Calculated properties

## CaSc2Pd4Ga [R-3m]
r²SCAN results
distance between the nearest palladium and gallium atoms: 2.56 Å
distance between the nearest scandium and palladium atoms: 2.67 Å
distance between the nearest calcium and palladium atoms: 2.99 Å

## LiPdIrF6 [P-31c]
r²SCAN results
distance between the nearest iridium and fluorine atoms: 2.00 Å
distance between the nearest lithium and fluorine atoms: 2.00 Å
distance between the nearest palladium and fluorine atoms: 2.20 Å

## Y3In3HfTe8 [R-3m]
r2SCAN+rVV10 results
distance between the nearest hafnium and tellurium atoms: 2.93 Å
distance between the nearest yttrium and tellurium atoms: 3.06 Å
distance between the nearest indium and tellurium atoms: 3.32 Å

## C18H14F2N2Si [P-1]
r2SCAN+rVV10 results
distance between the nearest hydrogen and carbon atoms: 1.08 Å
distance between nearest nitrogen atoms: 1.26 Å
distance between nearest carbon atoms: 1.38 Å
distance between the nearest silicon and fluorine atoms: 1.61 Å

## CaNb2F12 [C2]
r2SCAN+rVV10 results
distance between the nearest niobium and fluorine atoms: 1.84 Å
distance between the nearest calcium and fluorine atoms: 2.25 Å

## C14H12ClCuN2O4 [C2/c]
r2SCAN+rVV10 results
distance between the nearest hydrogen and carbon atoms: 1.08 Å
distance between the nearest carbon and oxygen atoms: 1.21 Å
distance between the nearest nitrogen and carbon atoms: 1.35 Å
distance between nearest carbon atoms: 1.38 Å
distance between the nearest nitrogen and copper atoms: 1.92 Å
distance between the nearest copper and chlorine atoms: 2.31 Å

## Rb2KRhF6 [Fm-3m]
r²SCAN results
distance between the nearest rhodium and fluorine atoms: 1.98 Å
distance between the nearest potassium and fluorine atoms: 2.47 Å
distance between the nearest rubidium and fluorine atoms: 3.16 Å

## MgAu2Ga [P63/mmc]
r²SCAN results
distance between the nearest gold and gallium atoms: 2.65 Å
distance between the nearest magnesium and gold atoms: 2.89 Å

## ZnNiMnF6 [P-31c]
r2SCAN+U results
distance between the nearest nickel and fluorine atoms: 2.01 Å
distance between the nearest zinc and fluorine atoms: 2.03 Å
distance between the nearest manganese and fluorine atoms: 2.14 Å

## Na2HgPdF6 [P1]
r²SCAN results
distance between the nearest palladium and fluorine atoms: 1.96 Å
distance between the nearest mercury and fluorine atoms: 2.10 Å
distance between the nearest sodium and fluorine atoms: 2.19 Å

## NaGaThCl6 [P42nm]
r2SCAN+rVV10 results
distance between the nearest thorium and chlorine atoms: 2.69 Å
distance between the nearest sodium and chlorine atoms: 2.79 Å
distance between the nearest gallium and chlorine atoms: 2.89 Å

## Gd7Pt3 [P63mc]
r²SCAN results
distance between the nearest gadolinium and platinum atoms: 2.87 Å

## La5Ag2C2 [Pbam]
r²SCAN results
distance between nearest carbon atoms: 1.38 Å
distance between the nearest lanthanum and carbon atoms: 2.40 Å
distance between the nearest lanthanum and silver atoms: 3.13 Å

## Y4SiSe3 [I4/mmm]
r²SCAN results
distance between the nearest yttrium and silicon atoms: 2.80 Å
distance between the nearest yttrium and selenium atoms: 2.89 Å

## K3Pr2YS6 [C2/m]
r2SCAN+rVV10 results
distance between the nearest yttrium and sulfur atoms: 2.78 Å
distance between the nearest praseodymium and sulfur atoms: 2.87 Å
distance between the nearest potassium and sulfur atoms: 3.17 Å

## Sr8Ag2Zn [C2/m]
r²SCAN results
distance between the nearest strontium and silver atoms: 3.25 Å
distance between the nearest strontium and zinc atoms: 3.39 Å